crystal & space group & method & atomic volume [A^3/atom] \\
\hline
Ga$_{3}$AlIn$_{2}$Y$_{2}$O$_{12}$ & R3 & SevenNet-l3i5+D3(BJ) (machine-learned potential) & 11.6 \\